O-site N in amorphous In-Zn mixed oxide ([In]:[Zn] = 2:1), at an O site originally bonded to In at 2.09 Å, In at 2.09 Å, In at 2.12 Å, Fermi level at the conduction band minimum, against ½N2 and ½O2 by HSE06 (relaxed in HSE06) (remark: a learned potential made the glass; not checked against measurements, and a related check on crystals missed; one site in one model) => formation energy (charge +1) 4.38 eV, formation energy (charge 0) 4.54 eV
amorphous-phase Zn2SiO4, reaction Si-O + H2O → Si-OH + H-O of one molecule with one Si-O bond, at one 1.62 Å bond picked for a low transition state, with the attacked Si bonded to 4 O, and the leaving O to 1 Si and 2 Zn at angles of 95° and 142° to the bond by r²SCAN+rVV10 (remark: a learned potential made the glass; other bonds change too; rough, as the saddle's unstable mode wasn't resolved; the attacked bond doesn't fully break; includes a lasting rearrangement of the glass) => zero-point correction to the transition-state energy (relative to the free gas and the empty glass) 0.09 eV